Simulation summary

Y6SiTe7 [P-1, #2] by r2SCAN+rVV10 => formation energy per atom -1.57 eV/atom
Zr2SiAsSe2 [P-4m2, #115] by r2SCAN => formation energy per atom -1.20 eV/atom